Calculations on the Hf_Zr–Ge_Zr center in baddeleyite (O2Zr) (charge +1, spin 1/2, about C1 symmetry, nucleus: O with 1 Ge at 1.89 Å and 2 Zr at 2.14 to 2.28 Å, 2.63 Å from the atom with the most spin) with DD-PBE0 on HSE06 geometries yield an isotropic ¹⁷O hyperfine coupling a of -2.66 MHz, an axial ¹⁷O hyperfine coupling b (A∥ = a + 2b) of -6.75 MHz, a quadrupole coupling eQVzz/h of ¹⁷O of -5.26 MHz and a net spin on the atom (in its Voronoi cell) of 0.036 electrons.

Calculations on Os_Al in alpha-Al2O3 (charge -2, spin 1/2, about C1 symmetry, nucleus: O with 3 Al at 1.75 to 1.86 Å and 1 Os at 2.28 Å, 2.28 Å from the atom with the most spin) with r2SCAN on HSE06 geometries (remark: this charge is never the stable one; in a test radical the isotropic part was over 25% off the all-electron value) yield an isotropic ¹⁷O hyperfine coupling a of -118 MHz and an axial ¹⁷O hyperfine coupling b (A∥ = a + 2b) of -12.7 MHz.

With r2SCAN on HSE06 geometries, we obtain for the Si_Hf–F_O center in baddeleyite-type HfO2 (charge 0, spin 1/2, on the O site with 3 Hf at a mean 2.08 Å, about C1 symmetry, nucleus: O with 3 Hf at 2.09 to 2.16 Å, 2.49 Å from the atom with the most spin) (remark: in a test radical the isotropic part was over 25% off the all-electron value) an isotropic ¹⁷O hyperfine coupling a of -35.1 MHz and an axial ¹⁷O hyperfine coupling b (A∥ = a + 2b) of -4.56 MHz.

With HSE06, we obtain for the V_O–F_O center in rutile GeO2 (P42/mnm) (charge 0, spin 1/2, about C2v symmetry, nucleus: O with 3 Ge at 1.87 to 1.98 Å, 1.98 Å from the atom with the most spin, mean of 2 alike) an isotropic ¹⁷O hyperfine coupling a of -16.7 MHz, an axial ¹⁷O hyperfine coupling b (A∥ = a + 2b) of -1.89 MHz, a quadrupole coupling eQVzz/h of ¹⁷O of 8.21 MHz, a field-gradient asymmetry η of 0.16, a net spin on the atom (in its Voronoi cell) of 0.011 electrons and a net s spin on the atom (in its PAW sphere) of 0.002 electrons.

With PBEsol on HSE06 geometries, we obtain for Fe_La in hexagonal La2O3 (charge +1, spin 3, about Cs symmetry, nucleus: O with 1 Fe at 1.92 Å and 3 La at 2.37 Å, 1.92 Å from the atom with the most spin) (remark: not a gapped ground state in this method) an isotropic ¹⁷O hyperfine coupling a of -8.64 MHz, an axial ¹⁷O hyperfine coupling b (A∥ = a + 2b) of -2.12 MHz, a quadrupole coupling eQVzz/h of ¹⁷O of -2.17 MHz and a net spin on the atom (in its Voronoi cell) of 0.229 electrons.

With PBEsol on HSE06 geometries, we obtain for the S_O–Ge_Si center in low quartz (O2Si) (charge -1, spin 1/2, about C1 symmetry, nucleus: O with 2 Si at 1.60 to 1.62 Å, 4.24 Å from the atom with the most spin) (remark: a lower, rearranged state exists) an isotropic ¹⁷O hyperfine coupling a of -9.02 MHz, an axial ¹⁷O hyperfine coupling b (A∥ = a + 2b) of -1.28 MHz, a quadrupole coupling eQVzz/h of ¹⁷O of -4.74 MHz and a net spin on the atom (in its Voronoi cell) of 0.009 electrons.

Calculations on the Ti_Mg–B_Mg center in rock-salt MgO (charge +2, spin 1/2, about C1 symmetry, nucleus: O with 1 Ti at 2.01 Å and 4 Mg at 2.02 to 2.11 Å, 2.01 Å from the atom with the most spin) with PBEsol on HSE06 geometries yield an isotropic ¹⁷O hyperfine coupling a of 3.24 MHz, an axial ¹⁷O hyperfine coupling b (A∥ = a + 2b) of -3.57 MHz, a quadrupole coupling eQVzz/h of ¹⁷O of -0.93 MHz and a net spin on the atom (in its Voronoi cell) of 0.021 electrons.

Calculations on the Ca_Ga–Be_Ga center in β-Ga2O3 (C2/m) (charge -1, spin 1/2, on the Ga site with 4 O at a mean 1.84 Å and the Ga site with 6 O at a mean 2.00 Å, about C1 symmetry, nucleus: O with 3 Ga at 1.84 to 1.95 Å, 2.76 Å from the atom with the most spin) with DD-PBE0 on HSE06 geometries yield an isotropic ¹⁷O hyperfine coupling a of -3.29 MHz, an axial ¹⁷O hyperfine coupling b (A∥ = a + 2b) of -3.51 MHz, a quadrupole coupling eQVzz/h of ¹⁷O of 6.86 MHz and a net spin on the atom (in its Voronoi cell) of 0.017 electrons.

With r2SCAN on HSE06 geometries, we obtain for the N_O–F_O center in anatase O2Ti (I41/amd) (charge +1, spin 1/2, about Cs symmetry, nucleus: O with 3 Ti at 1.91 to 2.00 Å, 2.75 Å from the atom with the most spin, mean of 2 alike) (remark: this charge is never the stable one; in a test radical the isotropic part was over 25% off the all-electron value) an isotropic ¹⁷O hyperfine coupling a of -13.4 MHz and an axial ¹⁷O hyperfine coupling b (A∥ = a + 2b) of -6.60 MHz.

With DD-PBE0 on HSE06 geometries, we obtain for the Ta_Hf–Al_Hf center in HfO4Zr (Pc) (polar orthorhombic phase, Hf and Zr in alternate (001) planes, charge -1, spin 1/2, about C1 symmetry, nucleus: O with 1 Ta at 2.11 Å, 2 Zr at 2.13 to 2.27 Å and 1 Hf at 2.27 Å, 2.11 Å from the atom with the most spin) an isotropic ¹⁷O hyperfine coupling a of 1.33 MHz, an axial ¹⁷O hyperfine coupling b (A∥ = a + 2b) of -3.43 MHz, a quadrupole coupling eQVzz/h of ¹⁷O of 0.89 MHz and a net spin on the atom (in its Voronoi cell) of 0.041 electrons.

With PBEsol on HSE06 geometries, we obtain for Ge on Y's site next to Ge on Y's site in cubic Y2O3 (Ia-3) (charge +1, spin 1/2, on the Y site with 6 O at a mean 2.28 Å and the Y site with 6 O at a mean 2.28 Å, about C1 symmetry, nucleus: O with 3 Y at 2.17 to 2.23 Å, 2.59 Å from the atom with the most spin) (remark: this charge is never the stable one) an isotropic ¹⁷O hyperfine coupling a of -34.2 MHz, an axial ¹⁷O hyperfine coupling b (A∥ = a + 2b) of -9.20 MHz, a quadrupole coupling eQVzz/h of ¹⁷O of -1.99 MHz and a net spin on the atom (in its Voronoi cell) of 0.075 electrons.

Calculations on the Ti_Hf–B_Si center in HfO4Si (I41/amd) (charge 0, spin 1/2, about Cs symmetry, nucleus: O with 1 Si at 1.64 Å, 1 Ti at 2.02 Å and 1 Hf at 2.31 Å, 2.84 Å from the atom with the most spin, mean of 2 alike) with HSE06 (remark: a lower, rearranged state exists) yield an isotropic ¹⁷O hyperfine coupling a of -3.81 MHz, an axial ¹⁷O hyperfine coupling b (A∥ = a + 2b) of -3.02 MHz, a quadrupole coupling eQVzz/h of ¹⁷O of -3.44 MHz, a field-gradient asymmetry η of 0.64, a net spin on the atom (in its Voronoi cell) of 0.016 electrons and a net s spin on the atom (in its PAW sphere) of 0.001 electrons.

Calculations on N on O's site in bixbyite In2O3 (Ia-3) (charge +2, spin 1/2, about C1 symmetry, nucleus: O with 4 In at 2.16 to 2.23 Å, 2.71 Å from the atom with the most spin) with DD-PBE0 on HSE06 geometries yield an isotropic ¹⁷O hyperfine coupling a of -15.2 MHz, an axial ¹⁷O hyperfine coupling b (A∥ = a + 2b) of -7.84 MHz, a quadrupole coupling eQVzz/h of ¹⁷O of 1.51 MHz and a net spin on the atom (in its Voronoi cell) of 0.044 electrons.